DFT results

TiAl3-type VPt3, +1.5% strain along [110], no Poisson relaxation
functional: MEAM (force field)
energy relative to the unstrained structure: 4.564 meV per atom
σ (uniaxial, tension positive): 6.948 GPa

WNi3In2 (space group #123)
functional: DFT-PBEsol
compression modulus: 173 GPa

ZnCd2Al3Bi3Se3 (space group #8)
functional: HSE12
theoretical direct band gap: 0.555 eV

BaCaAlAu2 (space group #119), at the lattice parameters of BaCaMgAu2
functional: DFT-PBEsol
ρ0λ along c: 26.54 10⁻¹⁶ Ω m²

BeCdO2 (space group #115)
functional: r2SCAN+D3(BJ)
remark: without LO-TO splitting
top zone-centre optical mode: 723 cm^-1

AgCuSb (space group #216), under biaxial strain of -4.5% in the (001) plane, other dimensions fixed
functional: LAK
DOS near EF (about ±0.2 eV): 0.335 states/eV per atom
mean magnitude of the group velocity on the Fermi surface: 9.893 10⁵ m/s
energy relative to the unstrained structure: 47.05 meV per atom
mean biaxial stress (tension positive): -8.856 GPa

Y2PtTe (space group #166)
functional: SevenNet-0 (machine-learned potential)
compression modulus: 68 GPa

ZnY3C (space group Pm-3m)
functional: DFT-r2SCAN
volumetric mass density: 4.913 g/cm³
nearest-neighbor distance averaged over all atoms: 2.643 angstrom
cell length a: 4.881 angstrom
Zn-site bond length averaged over the 12 nearest neighbours: 3.452 angstrom

Pt2Te (space group #194), uniaxial [1-100] strain of +3%
functional: DFT-r2SCAN
mean atomic volume: 19.7 Å³ per atom

RbYS2 (space group #166)
functional: PET-OMAD-S (machine-learned potential)
remark: without LO-TO splitting
top zone-centre optical mode: 265 cm^-1

ordered In0.8Ga0.2P0.8Sb0.2 (space group #44)
functional: evGW0@r2SCAN
theoretical E_gap: 0.85 eV

WIrRh2 (space group #63)
functional: optB86b-vdW
DOS near EF (about ±0.4 eV): 0.698 states/eV per atom
energy of mixing ΔE_mix (reference states: WIr3 and WRh3, both in space group P63/mmc): -7.988 meV per atom

TaNi6In (space group #123)
functional: MACE-MPA-0 (machine-learned potential)
E_form: -0.25 eV per atom

FeGa2 (space group #47)
functional: HISS
total magnetic moment per atom: 0.00 Bohr magnetons per atom

ordered Cs0.5K0.5RbTe (space group #164)
functional: PET-OMAD-S (machine-learned potential)
compression modulus: 14 GPa

Nb5Hf (space group C2/m)
functional: DFT-r2SCAN
mean atomic volume: 18.7 Å³ per atom